Calculated properties

| formula | system | method | result |
|---|---|---|---|
| gaseous In(NMe2) | - | PBE0-D3(BJ) | In-N bond distance, center to ligand 2.089 angstrom; IAO charge on the central In 0.40 e; net atomic charge of the central indium atom by Bader partitioning 0.59 e |
| the first transition state in the aqueous oxidation of the In-N bond of In(OH)2(H2O)-NH2 (a cluster model of InN) by H2O2 | 3 further explicit waters, etchant at 1 mol/L, multistep oxidation; at this point: In-O forms | B3LYP-D4/C-PCM | interatomic distance r(In-N) for the bond to the departing group 2.219 angstrom; imaginary frequency magnitude 79 cm⁻¹; length of the partially formed In-O bond 3.235 angstrom; ∠(incoming group···central atom–leaving group) 65 deg |
| gaseous In(NEtMe) | - | PBE0-D3(BJ) | In-N bond distance, center to ligand 2.100 angstrom; IAO charge on the central In 0.37 e; net atomic charge of the central indium atom by Bader partitioning 0.59 e |
| TS2 for cleavage of the In–N bond of the InN model cluster In(OH)2(H2O)-NH2 by H3PO4 in water | 3 further explicit waters, etchant at 1 mol/L, a path on which the metal first binds the new group; at this point: In-N breaks | B3LYP-D4/C-PCM | interatomic distance r(In-N) for the bond to the departing group 3.003 angstrom; imaginary frequency magnitude 162 cm⁻¹ |
| second transition state of F⁻ attack on the InN model cluster In(OH)F(H2O)-NHIn(OH)2(H2O) in aqueous solution (In–N cleavage pathway) | 3 further explicit waters, etchant at 1 mol/L, a path on which the metal first binds the new group; at this point: In-N breaks | B3LYP-D4/C-PCM | interatomic distance r(In-N) for the bond to the departing group 3.012 angstrom; imaginary frequency magnitude 137 cm⁻¹ |
| gaseous In(NH3) | name: ammineindium | ωB97X-D3(BJ) | In–N distance 2.648 angstrom |
| transition state in the aqueous cleavage of the In-N bond of In(OH)F(H2O)-NHIn(OH)2(H2O) (a cluster model of InN) by OH⁻ | 3 further explicit waters, etchant at 1 mol/L, hydrolysis; at this point: In-N breaks | B3LYP-D4/C-PCM | interatomic distance r(In-N) for the bond to the departing group 3.145 angstrom; imaginary frequency magnitude 108 cm⁻¹ |